Computed values

gas-phase abstraction Rh(EtCp)(CO)2 + Cl → Rh(cyclo[C(CHCH3)CHCHCHCH])(CO)2 + HCl; ωB97X-D3(BJ); partial atomic charge (Hirshfeld) on Rh in product 1 0.21 e; Cl-H bond length in the second product (bond formed by the reaction) 1.28 Å; Cl–H Mayer bond order in the second product (new bond) 0.99; Hirshfeld charge on Cl in the second product -0.13 e